BaSr$_2$Ga$_2$Si$_2$, (010) slab, around 12 Å in thickness, indices relative to the ordered structure's axes | PBEsol | electron work function 3.35 eV
AuSb$_2$S$_2$, Te$_\text{Sb}$ center (5-fold site) in a sheet, 1-in-8 replacement | r2SCAN (remark: doubtful) | electron work function 4.59 eV
Sc$_3$Ga$_2$N$_5$, (001) slab, approximately 8 Å thick, {110} in cubic notation, with phosphorus replacing the outermost nitrogen | PBEsol (remark: doubtful) | electron work function 4.52 eV
CuI (copper monoiodide), Va$_\text{Cu}$[0] center in a sheet, 36 atoms/cell | r2SCAN+D3(BJ)-ATM (remark: doubtful) | electron work function 5.05 eV